Computed values

Calculations on B2Ba2CoO6 (space group R-3m, rhombohedral) (+3.6% equibiaxial strain in (0001)) with LDA yield a net spin moment of 0.27 μB per atom. With r2SCAN+D3(BJ)+SOC, we obtain for β-O (ε_biax = +2% in the (0001) plane, all other strains zero) a net spin moment of 1.00 μB per atom. Calculations on MgCoIrSn (space group F-43m) (-3% biaxial strain in the (110) plane) with vdW-DF-cx yield a net spin moment of 0.04 μB per atom. With LDA, we obtain for Al8Fe4Hf (space group I4/mmm, tetragonal) (under 2.5 GPa pressure) a net spin moment of 0.31 μB per atom.